* SrAs2 [P21/c]: hybrid DFT (HSE06) calculated smallest direct gap 1.40 eV, bandgap calculated with spin–orbit coupling (SOC) 1.07 eV